crystal; symmetry; system; method; remark; lowest stable charge state q_min [e]
monoclinic HfO₂; P2₁/c; La on the Hf site adjacent to W on the Hf site (La_Hf–W_Hf); HSE06 hybrid DFT; "some electrons of La_Hf–W_Hf(-4) may be the host's own; shallow levels aren't counted"; -4